the monoclinic lanthanum nickel silicide La$_2$Ni$_3$Si$_2$(110) surface (C2/m) (10.4 Å film) was studied in PET-OMat-S (machine-learned potential), where its surface energy σ equals 1.2 J m-2.
Within DFT (PBEsol), monoclinic PtCo$_2$Cu$_2$Al$_5$ intermetallic (C2/m) is found to have a formation enthalpy of -0.5 eV per atom.
A neutral N-on-C antisite in Ti2VCN2 (I4/mmm) (30-atom cell) was studied in PBEsol+DMFT, where its maximum PM-phase persistent d-shell moment equals 0.399 Bohr magnetons and its maximum instantaneous local moment of a d shell equals 1.817 Bohr magnetons.
Within r²SCAN+SOC, the tetragonal gold copper germanide Au$_3$Cu$_2$Ge(110) surface (P4/mmm) (6.6 Å film) (remark: doubtful: it includes the strain energy of another functional's geometry) is found to have a surface energy σ of 1.0 J m-2.
Within r2SCAN meta-GGA, tetragonal ZrCoNi$_6$ intermetallic (P4/mmm) is found to have a magnetization M of 0.5 μB/atom.
Within rVV10, neutral V$_{\mathrm{Se}}$ (site 3 of 3) in monoclinic ordered HfSe$_{1.5}$Te$_{0.5}$ (P2/m) (24-atom cell, from the pure elements) is found to have a formation energy E$_f$ of 3.8 eV.
A (110)-oriented surface of cubic Fe$_2$CoAl intermetallic (F-43m) (6.0 Å film) was studied in optB88-vdW, where its DOS near E$_F$ (about ±0.2 eV) equals 0.938 states/eV per atom, its electron spin polarization in an energy window around E$_F$ equals -44.26 % and its maximum spin magnetic moment on a single atom equals 2.591 Bohr magnetons.
Within DFT (PBEsol), Y at the Ra position in RaSrHfSnO6 (No. 216) (1 in every 4 substituted) (remark: doubtful: the cell isn't fully relaxed) is found to have a ΔE$_{sub}$ of 2.1 eV.
Within DFT (PBEsol), a (100)-oriented surface of tetragonal SrPdAl$_3$ intermetallic (I4mm) (13.0 Å film) is found to have a surface energy σ of 1.1 J m-2.
Neutral Xe$_{\mathrm{i}}$ in trigonal strontium yttrium sulfide Sr$_2$YS$_3$ (P-3m1) (24-atom cell, from the pure elements) was studied in DFT (PBEsol), where its formation energy E$_f$ equals 7.4 eV.
Within r2SCAN meta-GGA, neutral V$_{\mathrm{Rh}}$ in orthorhombic Y$_2$RhPt$_5$ intermetallic (Pbam) (32-atom cell) is found to have a mean outward displacement of first-shell atoms from the defect site of -0.015 Å and a maximum host-atom displacement of 0.145 Å.
The (110) surface of ScTiNi2 (P4/mmm) (6.4 Å film) was studied in HSE06 hybrid DFT (remark: doubtful: it includes the strain energy of another functional's geometry), where its surface energy σ equals 1.5 J m-2.
the hexagonal manganese germanide Mn$_2$Ge(10-10) surface (P6$_3$/mmc) (7.1 Å film) was studied in HISS, where its calculated energy band gap equals 0.0 eV.
Within DFT (PBEsol), Li$_{\mathrm{Ga}}$ in tetragonal Ti$_2$ZnGa intermetallic (P4/mmm) (1 in 8) is found to have a DOS near E$_F$ (about ±0.4 eV) of 0.893 states/eV per atom.
Within rVV10, Be$_{\mathrm{Li}}$ in triclinic lithium oxide LiO$_8$ (P-1) (1 in 4) (remark: doubtful: a missing or small moment may come from starting with too little spin, or none) is found to have a DOS near E$_F$ (about ±0.4 eV) of 0.330 states/eV per atom.
Within MACE-MPA-0 (machine-learned potential), tetragonal Sc$_4$AsSe$_4$ (I4/m) (remark: without LO-TO splitting) is found to have a highest-frequency Γ mode without LO–TO splitting of 224 cm^-1.
Within DFT (PBEsol), the orthorhombic cobalt chromium oxide CoCrO$_4$(110) surface (Cmcm) (8.9 Å film) is found to have a magnetization M of 0.1 μB/atom.
Li$_{\mathrm{Cu}}$ in orthorhombic zirconium copper silicide ZrCuSi (Pnma) (1 in 8) was studied in r2SCAN meta-GGA, where its DOS near E$_F$ (about ±0.4 eV) equals 0.413 states/eV per atom.
the monoclinic potassium plutonium chloride K$_2$PuCl$_6$(001) surface (C2/m) (12.0 Å film) was studied in HISS, where its magnetization M equals 0.4 μB/atom.
Within DFT-LDA, HfCrAl6 (P4/mmm) is found to have a DOS near E$_F$ (about ±0.4 eV) of 0.471 states/eV per atom, an electron spin polarization in an energy window around E$_F$ of 10.07 % and a maximum spin magnetic moment on a single atom of 1.738 Bohr magnetons.
monoclinic tin lead oxide Sn$_3$PbO$_8$ (Pm) was studied in r2SCAN meta-GGA, where its volumetric mass density equals 7.900 g cm⁻³, its mean NN distance equals 2.116 Å, its a-axis length equals 5.443 Å, its lattice parameter b equals 3.376 Å, its c lattice constant equals 7.909 Å and its angle β between the conventional lattice vectors a and c equals 90.02 °.
Ni substituting for Rh in C15 LaRh2 (Fd-3m) (1 in 16) was studied in optPBE-vdW (remark: doubtful: the average over energy may be far from the value at the Fermi level itself, and can even change the other way), where its DOS near E$_F$ (about ±0.4 eV) equals 0.637 states/eV per atom.
Within r2SCAN meta-GGA, neutral V$_{\mathrm{Li}}$ in orthorhombic lithium lanthanum germanide LiLaGe$_2$ (Pnma) (32-atom cell) is found to have a DOS near E$_F$ (about ±0.4 eV) of 0.248 states/eV per atom.
Neutral V$_{\mathrm{S}}$ (next to 1 Hf, 1 Sn and 1 Zr) in monoclinic hafnium zirconium tin sulfide HfZrSn$_2$S$_8$ (C2/m) (24-atom cell, from the pure elements) was studied in AM05 (remark: doubtful: it includes the strain energy of another functional's geometry), where its formation energy E$_f$ equals 1.4 eV.